First-principles data

Q: What does r2SCAN+U give for MgFeGe$_2$O$_6$ (C2/c, no. 15)?
A: The ρ is 4.79 g/cc and the energy above the lowest-energy combination of other phases is 9 meV per atom.

Q: What does r2SCAN give for In(OH)$_3$ (R-3, no. 148)?
A: The ρ is 4.34 g/cc, the energy above the lowest-energy combination of other phases is -26 meV per atom and the cohesive energy E$_c$ is 3.93 eV/atom.
Experimentally, In(OH)3 (cubic, Im-3) has a density of 4.4 g/cm³ (298 K).

Task: estimate the PBEsol result for Co$_2$ZnSi (Fm-3m, no. 225).
Answer: ρ 8.21 g/cc, energy above the lowest-energy combination of other phases 39 meV per atom and N(E$_F$) 0.57 per eV per atom

Task: estimate the r2SCAN result for Bi$_3$InS$_6$ (R3m, no. 160).
Answer: ρ 5.90 g/cc, energy above the lowest-energy combination of other phases 38 meV per atom and cohesive energy E$_c$ 3.16 eV/atom

Q: What does PBEsol give for Y$_2$Ir$_2$Ga (Immm, no. 71)?
A: The ρ is 10.69 g/cc and the N(E$_F$) is 0.55 per eV per atom.

Q: What does r2SCAN give for Ti$_3$GeO$_8$ (P2/m, no. 10)?
A: The ρ is 4.70 g/cc, the energy above the lowest-energy combination of other phases is 15 meV per atom and the cohesive energy E$_c$ is 6.32 eV/atom.

Task: estimate the r2SCAN result for CeCu2Sn2 (P4/nmm, tetragonal).
Answer: ρ 7.93 g/cc, energy above the lowest-energy combination of other phases -28 meV per atom, cohesive energy E$_c$ 4.10 eV/atom and N(E$_F$) 0.46 per eV per atom

Q: What does r2SCAN+rVV10 give for PbBi$_2$NiO$_6$ (P2$_1$/c, no. 14)?
A: The ρ is 9.91 g/cc, the energy above the lowest-energy combination of other phases is 52 meV per atom and the cohesive energy E$_c$ is 4.21 eV/atom.

Task: estimate the r2SCAN result for TaMn$_2$B$_4$ (Immm, no. 71).
Answer: ρ 8.99 g/cc, energy above the lowest-energy combination of other phases -13 meV per atom, cohesive energy E$_c$ 6.20 eV/atom and N(E$_F$) 0.24 per eV per atom

Q: What does r2SCAN give for B20 NiSi?
A: The ρ is 6.49 g/cc, the energy above the lowest-energy combination of other phases is 108 meV per atom, the cohesive energy E$_c$ is 5.01 eV/atom and the N(E$_F$) is 0.31 per eV per atom.
Experiment gives NiSi (Pnma) a density of 5.93 g/cm³.

Task: estimate the r2SCAN result for CaLaScSi$_2$ (P4/mbm, no. 127).
Answer: ρ 3.75 g/cc, energy above the lowest-energy combination of other phases 100 meV per atom, cohesive energy E$_c$ 4.53 eV/atom and N(E$_F$) 0.23 per eV per atom

Task: estimate the r2SCAN result for Zr8C3N4 (C2/m).
Answer: ρ 6.82 g/cc, energy above the lowest-energy combination of other phases 24 meV per atom, cohesive energy E$_c$ 7.32 eV/atom and N(E$_F$) 0.18 per eV per atom

Task: estimate the r2SCAN result for SrWN3 (C2/c).
Answer: ρ 5.42 g/cc, energy above the lowest-energy combination of other phases 243 meV per atom and cohesive energy E$_c$ 5.45 eV/atom

Task: estimate the r2SCAN+rVV10 result for ScIn2 (Cmmm).
Answer: ρ 6.83 g/cc, energy above the lowest-energy combination of other phases -18 meV per atom, cohesive energy E$_c$ 3.66 eV/atom and N(E$_F$) 0.45 per eV per atom

Task: estimate the r2SCAN+rVV10 result for GdIrCu (Imma, no. 74).
Answer: ρ 13.48 g/cc, energy above the lowest-energy combination of other phases -18 meV per atom, cohesive energy E$_c$ 5.90 eV/atom and N(E$_F$) 0.47 per eV per atom

Q: What does r2SCAN give for SrGa$_4$O$_7$ (C2/c, no. 15)?
A: The ρ is 4.64 g/cc, the energy above the lowest-energy combination of other phases is 6 meV per atom and the cohesive energy E$_c$ is 5.02 eV/atom.